Calculated properties

We ran SevenNet-l3i5 (machine-learned potential) on PtCdPb (P4/nmm) and found that its lowest optical phonon at the zone centre (negative if imaginary) is 54.51 cm⁻¹.
We ran PET-OMat-S (machine-learned potential) on CoAgCu2 (P4/mmm) and found that its lowest optical phonon at the zone centre (negative if imaginary) is 92.08 cm⁻¹.
When TiV3Al2C2 (titanium vanadium aluminum carbide) (P3m1) is calculated with GGA-PBEsol, the lowest optical phonon at the zone centre (negative if imaginary) is 107.4 cm⁻¹.
We ran DFT-LDA on Cs2AgGaCl6 (cesium silver gallium chloride) (P-3m1) and found that its lowest optical phonon at the zone centre (negative if imaginary) is 38.68 cm⁻¹.
We ran rVV10 on GeSb2Se2Te2 (R3m) and found that its lowest optical phonon at the zone centre (negative if imaginary) is 37.67 cm⁻¹.
We ran GGA-PBEsol on CaHfIrZn (F-43m) and found that its lowest optical phonon at the zone centre (negative if imaginary) is 80.31 cm⁻¹.
When intermetallic Ni2MnFe (P4/mmm) is calculated with GGA-PBE, the lowest optical phonon at the zone centre (negative if imaginary) is 145.8 cm⁻¹.
We ran PET-OMat-S (machine-learned potential) on Bi2Sb2Se3Te3 (Cm) and found that its lowest optical phonon at the zone centre (negative if imaginary) is 33.13 cm⁻¹.